DFT results

[r2SCAN molecular dynamics] aminated monoclinic HfO₂(001) with 3.8 bridging NH₂ and 3.8 bridging OH per nm², recoil ejection of O from the surface, kick along the outward normal to the O atom, which has 2 O-Hf bonds to the surface and lies 1.25 Å below the highest atom, 1.06 nm² cell at 0 K, one trajectory after a recoil of 11.03 eV: magnetic moment within the O's atomic spheres (at 55.24 fs) = 1.08 μB, magnetic moment within the O's atomic spheres (at 67.24 fs) = 1.17 μB